{"formula": "CaMg3SiN4", "sg": "I4_1/a", "xc": "r2SCAN meta-GGA", "average Bader volume of Ca [Å^3]": 12.9, "average Bader volume of Mg [Å^3]": 5.1, "average Bader volume of Si [Å^3]": 3.4, "average Bader volume of N [Å^3]": 19.2}
{"formula": "Sr2YScSe4", "sg": "P2/m", "xc": "r²SCAN+rVV10", "average Bader volume of Sr [Å^3]": 18.9, "average Bader volume of Y [Å^3]": 15.9, "average Bader volume of Sc [Å^3]": 12.4, "average Bader volume of Se [Å^3]": 34.5}
{"formula": "Ra2V3HP6O22", "sg": "P-1", "xc": "r²SCAN+U", "average Bader volume of Ra [Å^3]": 28.8, "average Bader volume of V [Å^3]": 7.9, "average Bader volume of H [Å^3]": 1.0, "average Bader volume of P [Å^3]": 2.8, "average Bader volume of O [Å^3]": 15.6}
{"formula": "Y5Cu2", "sg": "C2/c", "xc": "r2SCAN meta-GGA", "average Bader volume of Y [Å^3]": 22.8, "average Bader volume of Cu [Å^3]": 36.2}
{"formula": "Fe5Ge2", "sg": "P6_3cm", "xc": "r2SCAN meta-GGA", "average Bader volume of Fe [Å^3]": 11.5, "average Bader volume of Ge [Å^3]": 15.7}
{"formula": "Y3InAl", "sg": "Cmcm", "xc": "r2SCAN meta-GGA", "average Bader volume of Y [Å^3]": 21.5, "average Bader volume of In [Å^3]": 34.6, "average Bader volume of Al [Å^3]": 31.8}
{"formula": "Y2Pd14B5", "sg": "I4_1/amd", "xc": "r2SCAN meta-GGA", "average Bader volume of Y [Å^3]": 13.4, "average Bader volume of Pd [Å^3]": 16.0, "average Bader volume of B [Å^3]": 7.7}
{"formula": "Sr3Pb(CO3)4", "sg": "R32", "xc": "r2SCAN meta-GGA", "average Bader volume of Sr [Å^3]": 17.8, "average Bader volume of Pb [Å^3]": 23.4, "average Bader volume of C [Å^3]": 3.5, "average Bader volume of O [Å^3]": 17.0}